Calculated properties

[r²SCAN] Ag7SiF12 [R-3] (remark: has imaginary modes; may be too low, without LO-TO splitting): frequency of the highest phonon mode = 721 1/cm